Calculated properties

Q: What does DFT (r2SCAN) give for the (101) face of Rb₃Ta(O₂)₄ (rubidium tetraperoxotantalate) (I4̄2m, tetragonal)?
A: The surface energy is 0.33 J/m².

Task: estimate the r2SCAN+rVV10 result for CdInAsTe (011̄8) (R3m, rhombohedral).
Answer: surface energy 0.49 J/m²

Q: What does DFT (r2SCAN) give for CuRhSnS₄ (210) (P4₁22, tetragonal)?
A: The surface energy is 0.80 J/m².

Task: estimate the DFT-PBEsol result for ScNiP (112) (Pnma, orthorhombic) (non-spin-polarized).
Answer: surface energy 1.85 J/m²

Task: estimate the r2SCAN+U result for the (111) surface of LiCdVO4 (Cmcm).
Answer: surface energy 0.78 J/m²

Task: estimate the DFT (r2SCAN) result for TlBaAg₂Te₄ (118) (I4mm, tetragonal).
Answer: surface energy 0.31 J/m²

Q: What does DFT (r2SCAN) give for Y₂In₃ (301) (P4/mbm, tetragonal)?
A: The surface energy is 0.98 J/m².

Q: What does DFT (r2SCAN) give for IrGe₃₂Si₃₁ (211) (P4̄3m, cubic)?
A: The surface energy is 1.31 J/m².

Q: What does DFT (r2SCAN) give for Na₄BaTi₂Si₁₀B₂O₃₀ (021̄) (P1̄, triclinic)?
A: The surface energy is 1.17 J/m².

Q: What does DFT (r2SCAN) give for ThMn₂Si₂ (105) (I4/mmm, tetragonal)?
A: The surface energy is 1.73 J/m².

Task: estimate the r2SCAN+rVV10 result for TiMoB (101) (Cmcm, orthorhombic).
Answer: surface energy 3.21 J/m²

Task: estimate the DFT (r2SCAN) result for the (201) surface of Ca8Mg8GeO4(AsO4)7F8 (C2) (remark: may be polar).
Answer: surface energy 0.77 J/m²